DFT results

[r2SCAN on PBEsol geometries] W (Im-3m), C on an interstitial site at the 1/2⟨111⟩ dislocation of screw character, b = 1/2⟨111⟩, line direction ⟨111⟩, defect spacing of 8.2 Å along the line (remark: this method missed its lab check): binding energy to the dislocation (positive if they attract) = 1.65 eV